Calculated properties

crystal & space group & case & method & remark & result \\
\hline
La$_{2}$MoN$_{4}$Ti & P-6m2 & $\mathrm{C_{i}}^{0}$, pure-element reservoirs, 32-atom supercell & DFT (r2SCAN) & doubtful: it includes the strain energy of another functional's geometry & defect formation energy 3.53 eV \\
Al$_{2}$CoNi & P4/mmm & - & DFT (PBE) & doubtful & mean Fermi velocity 3.521 10⁵ m/s \\
rutile-type IrO$_{2}$ & - & $\mathrm{F_{O}}$, 1/16 substitution & DFT (PBEsol) & - & density of states within about 0.4 eV of the Fermi level 0.462 states/eV per atom \\
Mo4BCP2 & P-3m1 & Cl substituting for P, 1 in 8 & DFT (PBE) & - & substitution energy 0.93 eV \\
rocksalt CNb & - & $\mathrm{N_{C}}$, 3.7% N doping & DFT (PBEsol) & - & lattice constant a 4.448 Å; mean distance from the doped site to its 6 nearest neighbours 2.266 Å; change in volume per atom -0.107 % \\
rhombohedral perovskite Cl$_{3}$CsGe & - & - & SevenNet-l3i5+D3(BJ) (machine-learned potential) & - & volume 31.2 Å³/atom \\
C$_{3}$MoSi$_{2}$ (010) & Imm2 & d$_{slab}$ = 9.6 Å & DFT (r2SCAN) & - & work function 5.25 eV \\
ordered Sn$_{0.5}$Ge$_{0.5}$O$_{2}$ (100) & P-42$_{1}$m & d$_{slab}$ = 9.2 Å & DFT-LDA & - & ionization energy 8.01 eV \\
AgTeTl (010) & Pnma & d$_{slab}$ = 9.9 Å & HSE06@PBE & - & theoretical band gap 1.81 eV \\
AsGaSc$_{2}$Ta$_{2}$ (110) & F222 & d$_{slab}$ = 6.8 Å & PET-OMAD-S (machine-learned potential) & - & surface energy 1.89 J/m2 \\
fcc Ir & Fm-3m & Ru substituting for Ir, 1 in 27 & PET-OMAD-S (machine-learned potential) & - & substitution energy -0.11 eV \\
ordered SnS$_{1.5}$Se$_{0.5}$ & Cm & freestanding sheet, thickness 1 layer & MS2 & doubtful & ionization energy 6.46 eV \\
ordered Si$_{0.5}$Ge$_{0.5}$ & R3m & $\mathrm{Ge_{i}}^{0}$, 32-atom simulation cell, Ge-rich chemical potentials & DFT (PBEsol) & doubtful & defect formation energy 3.12 eV \\
wurtzite CdS (11-20) & - & d$_{slab}$ = 12.6 Å & DFT (PBE) & - & surface energy 0.32 J/m2 \\
Al$_{4}$C$_{5}$Zr$_{2}$ & R-3m & $\mathrm{Al_{Zr}}^{0}$, periodic cell with 44 atoms & DFT (r2SCAN) & - & density of states within about 0.4 eV of the Fermi level 0.137 states/eV per atom \\
ordered Ga$_{0.5}$Al$_{0.5}$As & Cm & - & revPBE+D3(BJ) & doubtful: it includes the strain energy of another functional's geometry & energy of formation -0.32 eV/atom \\